G0W0@ωB97X-D3(BJ)//ωB97X-D3(BJ) predicts that gaseous SiH3(CF3) (name: (trifluoromethyl)silane) (remark: not checked against measurements) has a binding energy of occupied level 8 counted down from the HOMO, degenerate levels counted once of 20.5 eV, a binding energy of occupied level 9 counted down from the HOMO, degenerate levels counted once of 23.5 eV, a binding energy of occupied level 10 counted down from the HOMO, degenerate levels counted once of 38.0 eV and a binding energy of occupied level 11 counted down from the HOMO, degenerate levels counted once of 40.6 eV.
HSE06 gives HfO₂ in the tetragonal P42/nmc structure with S substituted on 6.25% of the anion sites (no applied stress or strain, modeled with a Hf₃₂O₆₀S₄ cell) (remark: not checked against measurements; the tetragonal cell is distorted, and is tetragonal only on average) an average high-frequency dielectric constant ε_∞ of 4.66.
r²SCAN-D4//ωB97X-D3(BJ) gives the gas-phase ion-pair formation e⁻ + Se(SMe)2 → Se(SMe)⁻ + SMe⁺ (rearranged) + e⁻ (remark: not checked against measurements) a thermodynamic threshold energy at 0 K of 8.32 eV.
collision-limit rate theory on r²SCAN-D4//ωB97X-D3(BJ) predicts that HfH₃F + AlH₃ → HfH₄ + AlH₂F (gas-phase ligand exchange) (remark: not checked against measurements; no saddle was found, and the real rate may be far lower; the pair may be trapped as a complex) has an upper bound on log10 k_HPL at 100 °C (k in cm³/molecule/s) of -19.3, an upper bound on log10 k_HPL at 200 °C (k in cm³/molecule/s) of -17.1, an upper bound on log10 k_HPL at 300 °C (k in cm³/molecule/s) of -15.8 and an upper bound on log10 k_HPL at 400 °C (k in cm³/molecule/s) of -14.8.
PBEsol on HSE06 geometries predicts that the complex formed by Si-site vanadium and a C interstitial in 4H-carborundum [P6₃mc] (4H polytype, +1 charge state, spin-1, cubic (k) Si site, roughly C3v symmetry) (remark: the ground state is unsure) has an integrated spin density summed over all C sites of 0.98 electrons, an integrated spin density summed over all Si sites of 0.25 electrons and an integrated spin density summed over all V sites of 0.77 electrons.
HSE06 gives Si substituting for S in free-standing monolayer 1T-ZrS₂ (remark: a charge is only barely stable; such values missed their lab check) a transition level ε(0/2-) measured from the VBM of 1.95 eV, a transition level ε(0/2-) measured down from the CBM of 0.11 eV and a vacuum-aligned ε(0/-2) of -5.16 eV.
HSE06 predicts that B_Ga–Ga_As in cubic gallium monoarsenide (charge +1, spin 1/2, about Cs symmetry, nucleus: As with 4 Ga at 2.44 to 2.47 Å, 4.04 Å from the atom with the most spin, mean of 2 alike) (remark: probably depends on the cell's size) has a ⁷⁵As nuclear quadrupole coupling constant of 19.8 MHz, a nuclear quadrupole coupling asymmetry η of 0.48, a local spin population from Voronoi analysis of 0.069 electrons, a s-projected spin magnetization within the atom's PAW sphere of 0.002 electrons, an atomic p spin population ρ_p (PAW sphere) of 0.038 electrons and a N_d↑ − N_d↓ in the atom's PAW sphere of 0.001 electrons.
HSE06 predicts that N_O–S_O in m-hafnium dioxide (charge 0, spin 1/2, on the O site with 4 Hf at a mean 2.20 Å and the O site with 3 Hf at a mean 2.08 Å, about C1 symmetry, nucleus: N with 4 Hf at 2.14 to 2.33 Å, part of the defect and with the most spin) (remark: this charge is never the stable one) has an atomic p spin population ρ_p (PAW sphere) of 0.306 electrons.
r²SCAN with semicore states gives a Zn atom (bonded to 5 O at 1.98 to 2.12 Å) in In-Zn-O in the amorphous phase (In:Zn at. ratio 2:1) (quenched sample no. 5, free of defects) (remark: such values missed their lab check; a learned potential made the glass) a ⁶⁷Zn quadrupolar coupling constant C_Q of 8.4 MHz.
r2SCAN gives nickel disilicide [Fm3̄m] (C1 fluorite lattice, fully relaxed shear along [100] on the (001) plane) a true shear stress at a shear strain of 1.4% of 1.40 GPa, a true shear stress at a shear strain of 3.5% of 3.18 GPa, a true shear stress at a shear strain of 7% of 5.36 GPa, a true shear stress at a shear strain of 10.5% of 7.55 GPa, a true shear stress at a shear strain of 14% of 9.48 GPa and a true shear stress at a shear strain of 17.5% of 10.8 GPa.
r²SCAN ΔSCF on r²SCAN+rVV10 geometries gives a Si atom (bonded to H and 3 Cl, and to 2 O of the surface) of intact adsorbed SiHCl3 on hydroxylated m-ZrO₂(1̄11) slab with 4.5 bridge-bonded OH per nm² of surface (adsorbate coverage of 0.75 per nm²) (remark: its lab check passed, but had no case like this; at best metastable, as a reacted form is lower; a bond of the surface opens) an E_B(Si 2p3/2) (adsorbate-free surface E_vac = 0, calibrated to one experimental line) of 106.84 eV.
optB88-vdW//rev-vdW-DF2 gives the reaction MoH2Cp2* + H* → MoHCp2* + H2* on Mo/Si-terminated tetragonal MoSi2(110) (remark: this method puts whole depositions too far uphill) a reaction energy with each species adsorbed separately of 0.22 eV.
collision-limit rate theory on PW6B95-D3(BJ)//ωB97X-D3(BJ) predicts that HfF₄ + GeH₄ → HfHF₃ + GeH₃F (gas-phase ligand exchange) (remark: not checked against measurements; no saddle was found, and the real rate may be far lower) has an upper bound on log10 k_HPL at 100 °C (k in cm³/molecule/s) of -30.6, an upper bound on log10 k_HPL at 200 °C (k in cm³/molecule/s) of -25.8, an upper bound on log10 k_HPL at 300 °C (k in cm³/molecule/s) of -22.7 and an upper bound on log10 k_HPL at 400 °C (k in cm³/molecule/s) of -20.5.
HSE06 gives S_P–V_Ga in cubic gallium monophosphide (minimum-energy configuration at every charge state) (remark: not checked against measurements) a lowest of the three principal elastic dipole components, charge -1, Fermi level pinned to the VBM (positive = lattice dilation) of -9.2 eV, an intermediate principal double-force moment of the defect (elastic dipole, positive = expansive), charge -1, Fermi level at the top of the valence band of -3.8 eV and a P_1 in the -1 charge state for E_F = E_v (elastic dipole principal values ordered P_1 ≥ P_2 ≥ P_3, positive for dilatation of the crystal) of -2.3 eV.
r²SCAN-D4/SMD//B3LYP-D4 with no outer waters gives the aqueous conversion of [Ru(C2H3O2)(OH)3(H2O)2] (octahedral, triplet, ligand bound by 1 carboxyl O) to [Ru(C2H3O2)(OH)3(H2O)2] (octahedral, singlet, ligand bound by 1 carboxyl O) (ligand, in any protonation state: acetate) (remark: not checked against measurements) a standard free energy change ΔG° at 25 °C of 21.5 kJ/mol.
HISS gives Si_Ga–V_In in indium gallium zinc oxide [P2/m] (cations ordered, In site with 6 O at a mean 2.19 Å, net moment 1 μB at charge +1 and 2 μB at charge 0, taken in its metastable configuration at charge +1 and at charge 0) (remark: the same atoms are lower as another defect; may be a broken-symmetry spin state; one charge is never the lowest (negative U); such values missed their lab check) an effective phonon energy ħΩ in charge state +1, along the +1/0 configuration coordinate of 21 meV, a ΔE_rel at q = 0, initial geometry q = +1 of 1.23 eV, a mean number of phonons emitted (Huang–Rhys factor) on relaxing in charge state 0 from the charge +1 geometry of 39, an effective phonon energy ħΩ in charge state 0, along the +1/0 configuration coordinate of 27 meV and a full width at half maximum of the emission band at 0 K for electron capture at charge +1 of 0.50 eV.
harmonic transition-state theory on RPBE//rev-vdW-DF2 predicts that SiH₃OCH(CH₃)₂* → SiH₂OCH(CH₃)₂* + H* on the Si/Ti-terminated C54-TiSi₂(131) surface (lattice parameters a < b < c) has a log10 of the reverse rate constant in s⁻¹ at 300 °C, per site at unit coverages of 8.0 and a log10 of the reaction probability per incident gas molecule at 300 °C of -0.1.
BEEF-vdW + harmonic transition-state theory on rescaled rev-vdW-DF2 geometries and vibrations predicts that O in-diffusion at Al/Rh-terminated RhAl(110) (oxygen at 1.3 atoms per nm², moving from its lowest energy minimum at depths up to 2.15 Å to its lowest at depths of 2.15 to 4.3 Å) (remark: not checked against measurements) has a log₁₀(k/s⁻¹) at 200 °C of 8.6, a log₁₀(k/s⁻¹) at 300 °C of 9.3 and a log₁₀(k/s⁻¹) at 400 °C of 9.8.
r²SCAN with HSE06 band edges predicts that interstitial Co in GaAl3P4 [P-43m] (an ordered alloy, with the pure elements as reservoirs) (remark: a lower state may be missing; not checked against measurements) has a ΔH_f (E_F = E_VBM + E_g/2) of 1.48 eV and an equilibrium charge state for a mid-gap Fermi level of 1 e.
HSE06 predicts that Znᵢ in diamond-cubic germanium (at the measured lattice, charge +1, spin 1/2, about Td symmetry, nucleus: Ge with 4 Ge at 2.45 to 2.51 Å and 1 Zn at 2.57 Å, 2.57 Å from the atom with the most spin, mean of 4 alike) (remark: probably depends on the cell's size) has a local spin population from Voronoi analysis of 0.018 electrons, a s-projected spin magnetization within the atom's PAW sphere of 0.008 electrons, an atomic p spin population ρ_p (PAW sphere) of -0.005 electrons and a N_d↑ − N_d↓ in the atom's PAW sphere of 0.008 electrons.
PBE0-D3(BJ)/SMD//B3LYP-D4 predicts that the aqueous reaction Cl2 + SiH(SiH3)3 → HCl + SiCl(SiH3)3 (undissociated molecules at 1 mol/L in pure water, no explicit solvent) (remark: checked against only a few measurements) has a reaction free energy at 25 °C of -265.6 kJ/mol.
PBEsol on r²SCAN geometries gives Reᵢ in niobium(III) nitride [P6̄m2] (remark: not checked against measurements) a solution energy of Re relative to bulk Re of 12.38 eV.
HSE06 predicts that a Ga vacancy near the interface of pseudomorphic Al0.5Ga0.5N on GaN(0001) (1.6 Å into the Al0.5Ga0.5N from interface 1, the Ga face, (0001), of GaN against Al0.5Ga0.5N, at a site bonded to 4 N) (remark: one site in one model; the defect moves or rebonds away from this site; a broken-symmetry spin state; this method missed its lab check) has a Hubbard U of the defect level, U_eff, with q = +2 as the middle charge state of -0.32 eV and a Hubbard U of the defect level, U_eff, with q = +1 as the middle charge state of 0.02 eV.
LAK on r²SCAN geometries gives a Ga atom (bonded to 4 O; 3.12 Å from the defect) at interstitial H (charge +1; as a hydroxyl; nearest metals Ga at 2.4 Å, Zn at 2.5 Å, Ga at 3.1 Å, Ga at 3.2 Å and Ga at 3.3 Å) in amorphous In-Ga-Zn oxide (In:Ga:Zn = 1:4:1) (remark: such values missed their lab check; a learned potential made the glass; includes a lasting rearrangement of the glass) a C_Q (e²qQ/h) of ⁷¹Ga of -18.2 MHz.